Simulation summary

compound	space group	method	average volume per atom [Å³ per atom]
BiTiSe$_{2}$	P2/c, No. 13	DFT (r2SCAN)	25
C26H26F2O2Ti	C2	r2SCAN+rVV10	9
YPt$_{3}$O$_{6}$	Cmmm, No. 65	DFT (r2SCAN)	12
CsV$_{3}$O$_{8}$	P2$_{1}$/m, No. 11	DFT (r2SCAN)	15